DFT results

We ran GGA-PBEsol on Sn2Pb2Se2TeS [P4/mmm, #123] (3 + 3 superlattice) and found that its volumetric mass density is 7.159 g/cm^3, its avg. NN distance r_NN is 2.975 Å, its a-axis lattice constant is 4.307 Å, its c lattice constant is 36.36 Å, its avg. distance from Te to its 6 NNs is 3.081 Å and its avg. distance from S to its 6 NNs is 3.002 Å.
When Zn3CdSeSTe2 [P3m1, #156] (2 + 2 superlattice) is calculated with DFT-LDA, the volumetric mass density is 5.651 g/cm^3, the avg. NN distance r_NN is 2.467 Å, the a-axis lattice constant is 4.090 Å, the c lattice constant is 27.37 Å, the avg. distance from Se to its 4 NNs is 2.474 Å and the avg. distance from S to its 4 NNs is 2.420 Å.